DFT-PBEsol predicts that interstitial chlorine in alpha-gallium nitride (charge +1) has a nearest-neighbor Cl–N distance of 1.70 Å, a bond-stretching force constant k between Cl and its nearest N neighbor of 18.8 eV/Å², a nearest-neighbor Cl–Ga distance of 2.18 Å, a bond-stretching force constant k between Cl and its nearest Ga neighbor of 10.7 eV/Å², a distance between Cl and its 2nd closest neighboring N atom of 2.32 Å and a Cl–N stretching force constant for the 2nd nearest N atom of 3.8 eV/Å². optB88-vdW//rev-vdW-DF2 predicts that the reaction Si2H6* → 2 SiH3* on Co/Si-terminated CoSi(100) precovered with 2.6 acac per nm² (1.56 nm² cell, acac: acetylacetonate) (remark: the same calculation in rev-vdW-DF2 missed its lab check on clean surfaces' barriers; the barrier may be too high, as the path starts above the reactants' lowest state; the clean surface's cell may differ in width) has a ΔΔE_TS (covered − clean, each vs. gas phase) of 2.12 eV. HSE06 on r2SCAN+rVV10 geometries gives wurtzite AlN with 16.7% Ca and 16.7% Ti on the cation sublattice ((0001) film at +1% biaxial strain, one quasi-random Al32Ca8Ti8N48 cell, uniform polarization reversal through the layered hexagonal structure) (remark: not checked against measurements) an activation barrier for ferroelectric switching of 274.5 meV per formula unit. hybrid DFT (HSE06) gives a chlorine atom occupying an oxygen lattice site neighboring a gallium atom occupying an aluminum lattice site in α-alumina (charge +2, spin 1/2, about C1 symmetry, nucleus: Al with 5 O at 1.77 to 2.04 Å and 1 Cl at 2.27 Å, 2.01 Å from the atom with the most spin) an aluminum-27 nuclear quadrupole coupling eQV_zz/h of 7.29 MHz, an EFG asymmetry parameter η of 0.89, a N↑ − N↓ in the atom's Voronoi cell of -0.005 electrons, a s-projected spin magnetization within the atom's PAW sphere of -0.001 electrons, a spin-up minus spin-down p occupation in the atom's PAW sphere of -0.002 electrons and a d-projected spin magnetization within the atom's PAW sphere of -0.001 electrons. rev-vdW-DF2 gives the band of the As-H stretch of AsH2 bonded to Ge (2 modes per cell) at the reacting site after the step AsH3(g) → AsH2* + H* (at the two atoms of one dimer (bare Ge and bare Ge)) on clean Si(001)-2×1, with its top two layers of Ge (2.4 nm² cell) (remark: the product may have lower forms) an intensity-weighted average harmonic wavenumber of 2046 cm-1. transition-state theory with Eckart tunneling on r2SCAN-D4//ωB97X-D3(BJ) predicts that gas-phase SiH₄ activation by RhH(PF₃)₃ through oxidative addition to yield RhH₂(SiH₃)(PF₃)₃ (remark: the same calculation in ωB97M-V missed its lab check on rates; a far lower saddle may exist; overstated, as the saddle lies below the reactants; may be far slower at low pressure) has a log10(k_∞/cm³ molecule⁻¹ s⁻¹) at 100 °C of -9.4, a log10(k_∞/cm³ molecule⁻¹ s⁻¹) at 200 °C of -9.5, a log10(k_∞/cm³ molecule⁻¹ s⁻¹) at 300 °C of -9.8 and a log10(k_∞/cm³ molecule⁻¹ s⁻¹) at 400 °C of -10.3. DFT (r2SCAN) gives an O atom (bonded to 3 In; 3.30 Å from the defect) at an O vacancy holding one H (charge -1; as H on metal; the missing O was bonded to 3 In; nearest metals In at 1.7 Å, In at 1.9 Å, In at 2.3 Å, Zn at 3.0 Å and In at 3.8 Å) in amorphous In-Zn-O with In:Zn = 5:1 (remark: not checked against measurements; a learned potential made the glass; it may ionize in a larger cell; metals trap two of the electrons, and in HSE06 such forms are almost never as stable as charge +1; without the cell's charged background, about 0.2 eV higher per unit of positive charge; with the core hole its sign may differ) an initial-state chemical shift of the O 1s binding energy from its mean in the defect-free film of -0.62 eV and a defect-induced initial-state shift in the O 1s binding energy of the same atom of -0.09 eV. harmonic transition-state theory on RPBE//rev-vdW-DF2 predicts that the SiH₂I₂* → SiH₂I* + I* step on Ni-terminated δ-Ni₂Si(100), indexed with b < a < c, at an Si precoverage of 13.4 nm⁻² (1.05 nm² cell) (remark: the surface itself rearranges; the saddle is mainly another motion than the bond's breaking; the reactant is unbound in this method, so this means little) has a log10(k_1/s⁻¹), forward step, T = 200 °C of 8.7, a log10(k_1/s⁻¹), forward step, T = 300 °C of 9.3 and a log10(k_1/s⁻¹), forward step, T = 400 °C of 9.8.